Computed values

atomic H adlayer on Al-terminated Ni2Al3(10-11), 1.21 nm² cell by r2SCAN+rVV10//rev-vdW-DF2 (remark: not checked against measurements; the surface itself rearranges; at best metastable in rev-vdW-DF2) -> average formation energy per adsorbate with respect to H2 gas, 24.0 adsorbates/nm² -0.05 eV